1. Ba8Ta14WTcO48 (space group #149): r²SCAN, with HSE06's ε∞ highest vibration at Γ, with the longitudinal shift 798 cm⁻¹
2. BeCo2Al6O12 (space group R-3m): r²SCAN+U, with HSE06's ε∞ highest vibration at Γ, with the longitudinal shift 985 cm⁻¹
3. Gd2MgZrO6 (space group #14): r²SCAN, with HSE06's ε∞ highest vibration at Γ, with the longitudinal shift 682 cm⁻¹
4. CaNdNiTaO6 (space group #7): r²SCAN+U, with HSE06's ε∞ highest vibration at Γ, with the longitudinal shift 778 cm⁻¹